Calculated properties

Calculations on Ag diffusion via vacancies in TaB₂ [P6/mmm, no. 191] (substitutional on the Ta site, paired with V_Ta) with PBEsol on r2SCAN geometries (remark: not checked against measurements; an upper bound; activation energies built on it missed their lab check) yield a migration energy in the (001) plane of 5.88 eV, an upper limit on the migration energy for diffusion in all three dimensions of 8.28 eV and an E_saddle,max (solute hops) − E_min (solute–vacancy pair) of 0.32 eV.
Calculations on the reaction Ru(EtCp)(dmpd)* → Ru(EtCp)* + dmpd* on Ru(10-15) precovered with 5.9 CO per nm² (1.69 nm² cell, dmpd: 2,4-dimethylpentadienyl) with RPBE//rev-vdW-DF2 (remark: the barrier may be too high, as the path starts above the reactants' lowest state; any barrier to entering the layer is left out; only an estimate, as no saddle converged; the top lies below the separated reactants or products) yield an apparent activation energy relative to the gas-phase reactant of 0.70 eV.
With HSE06, we obtain for a near-interface Al-O bond (regular, non-defective) in SiO₂ on polar-face Al₀.₂₅Ga₀.₇₅N (0.1 Å into the amorphous SiO2 from interface 1, the metal face, (0001), of Al0.25Ga0.75N against SiO2, total charge 0, reaction: Al-O + H2 → Al-H + H-O) (remark: one path at one site in one model; the reactants have a lower arrangement; not checked against measurements) a ΔE_IS vs. neutral site + H₂(g) of 0.20 eV.
With r2SCAN, we obtain for an ordered alloy with Mg on 1 of 16 Si sites in Si [Fd-3m] (neutral Si15Mg cell of symmetry F-43m) (remark: good to about 1 Å³) a misfit volume per Mg solute atom with respect to the pure host of 11.1 Å^3.
With ωB97M-V/SMD//B3LYP-D4, we obtain for H₃PO₄ attack on a SiF₃-OSiH₃ cluster representing SiO₂ with Si–O bond rupture in aqueous medium (extra explicit waters: 6, etchant: 1 M, mechanism: associative) (remark: this method missed its lab check; the change with temperature is unreliable) a ΔG‡ at 80 °C (maximum rise in G from the reactants or any prior minimum) of 54.4 kJ mol⁻¹, a log10 k (Eyring, per bond, k in s⁻¹, 80 °C, 1 M etchant) of 4.8, a ΔG‡ at 160 °C (maximum rise in G from the reactants or any prior minimum) of 72.3 kJ mol⁻¹ and a log10 k (Eyring, per bond, k in s⁻¹, 160 °C, 1 M etchant) of 4.2.
Calculations on the gas-phase abstraction MoH2(EtCp)2 + H → MoH2(cyclo[C(CH2CH2)CHCHCHCH])(EtCp) + H2 with ωB97X-D3(BJ) yield a Δ_rS(298 K, 1 bar) of 23.9 J/(mol K) and a ΣZPE(products) − ΣZPE(reactants) of -13.3 kJ mol⁻¹.
Calculations on an isolated Ti adatom on Au(111) with r2SCAN+rVV10 (remark: the adatom is metastable, as it's lower once it enters or rearranges the surface) yield an energy change on swapping places with a surface atom of -1.451 eV.
Calculations on the reactant complex of the gas-phase ligand exchange SiH2ClCH3 + AlH3 → SiH3Cl + AlH2(CH3) (singlet) with PW6B95-D3(BJ)//ωB97X-D3(BJ) (remark: not checked against measurements) yield a H_rel (298 K, separated reactants as zero) of -41.3 kJ mol⁻¹.